Simulation summary

At the r2SCAN+U shifted to the HSE06 gap level, tetragonal barium cobalt vanadate [I4$_{1}$/acd, no. 142] shows a RI at 589 nm (polarization ⊥ c) of 2.22 and a c-axis refractive index at 589 nm of 2.21.

According to HSE06, rhombohedral HgSn$_{2}$As$_{2}$ [R-3m, no. 166] has a calculated fundamental gap including spin–orbit effects of 0.00 eV.

According to r2SCAN, monoclinic Pd$_{3}$Pt$_{4}$In$_{2}$ [C2/m, no. 12] has a mean Bader atomic volume of palladium of 15.3 Å^3, a mean Bader atomic volume of platinum of 17.8 Å^3 and a mean Bader atomic volume of indium of 13.5 Å^3.

At the HSE06 level, monoclinic Cs$_{4}$Np$_{3}$Si$_{4}$O$_{17}$ [C2/m, no. 12] shows a calculated direct band gap of 0.91 eV.

At the r2SCAN level, cubic UNi$_{4}$In [F-43m, no. 216] shows a CIELAB lightness L* of 77, a color coordinate a* of -1, a b* value of -1 and a CIELAB chroma C* of 2.

According to r2SCAN+U, monoclinic K$_{2}$FeF$_{6}$ [C2/m, no. 12] has a mean atomic volume of 14.1 Å³ per atom.

At the r2SCAN level, orthorhombic Zr$_{6}$AsSe$_{2}$ [Pnnm, no. 58] shows a V$_{zz}$ at the As nucleus of -5.27 ×10²¹ V/m², an electric field gradient asymmetry η at the arsenic nucleus of 0.71, an absolute value of eQV_zz/h at the arsenic nucleus of 39.7 MHz and a maximum arsenic nuclear quadrupole resonance (NQR) frequency of 21.4 MHz.

According to r2SCAN, LiNbTeO6 [R3] has an electron occupation of the 2p subshell per oxygen atom of 5.0 and an occupied O 2p band centre relative to the VBM of -2.15 eV.